Computed values

crystal  case  functional  remark  minimum Y(molecule)–O(surface) distance [Å]  largest relative Y–C bond length change (elongation) in the adsorbed molecule [%]  Q_Bader(adsorbate) [e]
amorphous HfO2 surface bearing 6.7 OH groups per nm²  tris(methylcyclopentadienyl)yttrium adsorbed, simulation cell cross-section 1.19 nm²  r2SCAN+rVV10  crowded by its periodic images; one patch of a glass that a learned potential made  2.32  6  -0.01